| Crystal | Symmetry | Functional | Remark | Average electron effective mass [m0] |
|---|---|---|---|---|
| RaAuTeF | P4/nmm | HSE12s | - | 0.32 |
| CaSc2O4 | Fd-3m | MS1 | - | 0.91 |
| Cu2MgSnSSe3 | Cm | hybrid DFT (HSE06) | - | 0.15 |
| strontium aluminum telluride (SrAl2Te4) | Cccm | DFT (r2SCAN) | - | 0.32 |
| NaCaCO3F | P-6m2 | DFT (r2SCAN) | - | 0.65 |
| KTlAg4Nb2S8 | Pm | DFT (r2SCAN) | doubtful: it relaxed to a cell whose proportions differ from the given one's by over 8% | 1.05 |
| cadmium titanium nitride (CdTiN2) | R-3m | DFT (r2SCAN) | - | 1.15 |
| cesium mercury indium iodide (CsHgInI6) | P312 | DFT-LDA | - | 0.44 |
| Mg4Ga2AsPN8 | Pm | DFT-LDA | - | 0.28 |
| Zn3SSeTe | Imm2 | DFT (PBEsol) | - | 0.11 |
| lithium scandium selenide (LiScSe2) | P-3m1 | TASK | - | 0.74 |
| Li2MgCl4 | Cmmm | SCAN+rVV10 | - | 0.40 |